Computed values

Compound, Symmetry, Case, Functional, Remark, Result
tetragonal DyPtSb, #119, uniaxially strained by +2% along [001], rMS-RPBEl, -, density of states within about 0.4 eV of the Fermi energy 1.348 states/eV per atom; maximum atom-resolved spin moment 4.643 μB
monoclinic TaNbVWTe8, #8, -, DFT (r2SCAN), -, density of states within about 0.4 eV of the Fermi energy 0.393 states/eV per atom; spin polarization ratio near the Fermi energy -5.18 %; maximum atom-resolved spin moment 1.612 μB
PtFe6Ni7, P4/mmm, at 3 GPa, BEEF-vdW, "doubtful: the average over energy may be far from the value at the Fermi level itself, and can even change the other way", density of states within about 0.4 eV of the Fermi energy 0.857 states/eV per atom
trigonal W3TaS6Se2, #156, -, DFT (PBEsol), -, density of states within about 0.4 eV of the Fermi energy 0.191 states/eV per atom